DFT results

CsLaS2 (space group P63/mmc, hexagonal) (on the lattice of CsTbS2) was studied in DFT-PBEsol, where its softest optical mode frequency at q = 0 (negative if unstable) equals 45.28 cm^-1. LaCrSi2 (space group Cmcm, orthorhombic) was studied in SevenNet-0 (machine-learned potential) (remark: not the ground state), where its softest optical mode frequency at q = 0 (negative if unstable) equals 71.07 cm^-1. Within DFT-r2SCAN, SrPbCdO2Br2 (space group Cm) (on the lattice of BaPbCdO2Br2) is found to have a softest optical mode frequency at q = 0 (negative if unstable) of 46.27 cm^-1. Within BEEF-vdW, HfPtPdCu (space group I-4m2, tetragonal) is found to have a softest optical mode frequency at q = 0 (negative if unstable) of 114.6 cm^-1.